DFT results

Q: What does r2SCAN meta-GGA give for a vanadium-on-lanthanum substitution in hexagonal lanthana [#164]?
A: The Bader charge on V for defect charge state q = +2 is 2.25 e, the Bader charge on V for defect charge state q = +1 is 2.07 e, the Bader charge on V for defect charge state q = 0 is 1.82 e, the Bader charge on V for defect charge state q = -1 is 1.42 e, the Bader charge on V for defect charge state q = -2 is 1.04 e and the Bader charge on V for defect charge state q = -4 is 0.60 e.

Q: What does r2SCAN meta-GGA give for a vanadium-on-hafnium substitution in HfO$_{2}$ (hafnia) [#29]?
A: The Bader charge on V for defect charge state q = +1 is 2.37 e, the Bader charge on V for defect charge state q = 0 is 2.19 e, the Bader charge on V for defect charge state q = -1 is 1.96 e and the Bader charge on V for defect charge state q = -2 is 1.56 e.